formula & symmetry & system & theory & DOS within ~0.2 eV of E$_{F}$ [states/eV per atom] & electron spin polarization in an energy window around E$_{F}$ [%] & largest atomic spin magnetic moment [μB] & E$_{MAE}$ (easy axis > 0) [meV atom⁻¹] & MCA energy density (+ easy axis, − easy plane) [MJ/m³] & orbital magnetic moment of the most magnetic element [μB] \\
\hline
Fe$_{5}$Al$_{3}$ & Im$\bar{3}$m, No. 229 & +1% isotropic strain within the (001) plane & DFT (LDA) & 0.940 & -40.15 & 2.077 & 0.008 & 0.116 & 0.030 \\